r2SCAN and r2SCAN+rVV10 predicts that barium yttrium gallium sulfide (Ba₂YGaS₅) (space group No. 36) has a refractive index for light polarized along the a axis of 2.328, a refractive index for light polarized along the b axis of 2.230 and a n_c of 2.226.
r2SCAN+rVV10 gives CaRe3(OH)3S4·3H2O (space group P-3) a one-dimensional r.m.s. amplitude of vibration of calcium atoms at 298 K of 0.105 Å, a one-dimensional r.m.s. amplitude of vibration of rhenium atoms at 298 K of 0.082 Å, a one-dimensional r.m.s. amplitude of vibration of oxygen atoms at 298 K of 0.137 Å, a one-dimensional r.m.s. amplitude of vibration of hydrogen atoms at 298 K of 0.195 Å and a one-dimensional r.m.s. amplitude of vibration of sulfur atoms at 298 K of 0.101 Å.